DFT results

compound & space group & system & functional & remark & result \\
\hline
β-CSi & - & pair made of a substitutional boron impurity at the silicon site and a carbon-on-silicon antisite defect, 3C polytype, charge 0, spin 1/2, about Cs symmetry, nucleus: B with 3 C at 1.64 Å, part of the defect, 2.61 Å from the atom with the most spin & DD-PBE0 on HSE06 geometries & - & ¹¹B Fermi contact term A$_{iso}$ 2.00 MHz; b(¹¹B) (A∥ = a + 2b) 1.78 MHz; e²qQ/h for ¹¹B 3.96 MHz; spin-up minus spin-down electron count in the atom's Voronoi cell 0.029 electrons \\
BN & F-43m & C on B's site next to a vacancy of B, charge +1, spin 3/2, about Cs symmetry, nucleus: B with 4 N at 1.53 to 1.57 Å, 3.08 Å from the atom with the most spin, mean of 2 alike & hybrid DFT (HSE06) & in a test radical the isotropic part was over 25% off the all-electron value & ¹¹B Fermi contact term A$_{iso}$ -6.25 MHz; b(¹¹B) (A∥ = a + 2b) 1.05 MHz \\
wurtzite AlN & P63mc & B on Al's site next to B on Al's site, charge -1, spin 1/2, about C1 symmetry, nucleus: B with 3 N at 1.58 to 1.59 Å, part of the defect and with the most spin & hybrid DFT (HSE06) & this charge is never the stable one; in a test radical the isotropic part was over 25% off the all-electron value & ¹¹B Fermi contact term A$_{iso}$ 94.4 MHz; b(¹¹B) (A∥ = a + 2b) 32.8 MHz \\
Si & - & pair made of substitutional boron and substitutional tellurium, charge 0, spin 1/2, about Cs symmetry, nucleus: B with 3 Si at 2.07 Å and 1 Te at 2.40 Å, part of the defect, 4.24 Å from the atom with the most spin & r2SCAN on HSE06 geometries & the cell is far too small for this state; sensitive to the k-mesh; in a test radical the isotropic part was over 25% off the all-electron value & ¹¹B Fermi contact term A$_{iso}$ 8.19 MHz; b(¹¹B) (A∥ = a + 2b) 3.07 MHz \\
InP & - & pair made of a substitutional boron impurity at the indium site and hydrogen at an interstitial site, charge 0, spin 1/2, about C3v symmetry, nucleus: B with 1 H at 1.27 Å and 3 P at 2.04 Å, part of the defect, 3.21 Å from the atom with the most spin & r2SCAN on HSE06 geometries & this charge is never the stable one; in a test radical the isotropic part was over 25% off the all-electron value & ¹¹B Fermi contact term A$_{iso}$ 115 MHz; b(¹¹B) (A∥ = a + 2b) 14.9 MHz \\
AsGa & - & pair made of a substitutional boron impurity at the gallium site and a vacancy on the gallium sublattice, charge 0, spin 3/2, about Cs symmetry, nucleus: B with 4 As at 2.13 to 2.16 Å, part of the defect, 2.13 Å from the atom with the most spin & DD-PBE0 on HSE06 geometries & the ground state is unsure & ¹¹B Fermi contact term A$_{iso}$ -1.32 MHz; b(¹¹B) (A∥ = a + 2b) 0.51 MHz; e²qQ/h for ¹¹B -0.19 MHz; spin-up minus spin-down electron count in the atom's Voronoi cell 0.018 electrons \\
MgO & - & pair made of a substitutional boron impurity at the magnesium site and a substitutional scandium impurity at the magnesium site, charge -1, spin 1/2, about Cs symmetry, nucleus: B with 1 O at 1.37 Å, 2 Mg at 2.33 Å and 1 Sc at 2.38 Å, part of the defect and with the most spin & PBEsol on HSE06 geometries & - & ¹¹B Fermi contact term A$_{iso}$ 204 MHz; b(¹¹B) (A∥ = a + 2b) 32.5 MHz; e²qQ/h for ¹¹B 3.72 MHz; spin-up minus spin-down electron count in the atom's Voronoi cell 0.520 electrons \\